First-principles data

VFeGa [I4mm], (110) surface, 14.1 Å film by r2SCAN meta-GGA -> surface energy 1.93 J/m2
Zn2SSe [Pmc2_1] by HSE12s -> calculated widest gap near the Fermi level 2.812 eV, calculated gap between filled and empty levels 2.812 eV
HfN [P6_3/mmc], neutral C interstitial (C_i), supercell of 36 atoms, under nitrogen-rich conditions by HSE06 hybrid DFT (remark: doubtful: it includes the strain energy of another functional's geometry) -> formation energy 4.80 eV
(001)-oriented ZnAs2 surface [P2_1/c], 3.9 Å thick film by HSE06 hybrid DFT -> calculated smallest direct gap 1.131 eV [experiment: bulk ZnAs2 (P21/c): band gap = 0.9 eV (298 K)]